- Rb2AgNbS4, (010) film, about 14 Å thick, with Se for the outermost S: DFT-PBEsol calculated E_gap 1.52 eV
- GaAlSb2 in Pca21, (100) surface, 15.0 Å film: MVS calculated E_gap 0.95 eV
- Pd8AuSn6 in R-3: HSE12s calculated E_gap 0.00 eV
- BaPdZnAl(11-20) surface in R3m, No. 160, 10.9 Å film: r2SCAN+SOC calculated E_gap 0.00 eV